First-principles data

PBEsol ΔSCF on r²SCAN+rVV10 geometries predicts that an F atom (bonded to Si of the surface; one of 3 alike) of reacted ClF3 (split into Cl (on Si) and 3 × F (on Si)) on 2×1-reconstructed Si(100) slab with both atoms of every dimer singly F-terminated (coverage 0.85 × 10¹⁴ cm⁻²) (remark: not checked against measurements; other products may be lower) has a F 1s core-level shift vs. the mean of the 3 F atoms bonded to Cl in gas-phase ClF3 of -1.00 eV.
r²SCAN ΔSCF on r²SCAN+rVV10 geometries gives an F atom (in F4W; bonded to W, and to W of the surface; F-W 1.98 Å, F-surface W 2.27 Å; one of 2 alike) of the adsorbed product of the step WF5* → WF4* + F* (earlier: WF6 dissociates at its bond to F) on bare W(110) (coverage 0.88 per nm²) (remark: not checked against measurements; the product may have lower forms) a F 1s BE shift (after adding the work function of the surface without adsorbates, reference: F attached to W in WF6 vapor) of -3.59 eV, a F 1s BE shift, initial-state part (adsorbate-free surface WF added, reference: F bonded to W in gas-phase WF6) of -0.65 eV and a F 1s BE shift due to final-state effects, referenced to F bound to W in WF6 vapor (WF of the adsorbate-free surface added to the BE) of -2.94 eV.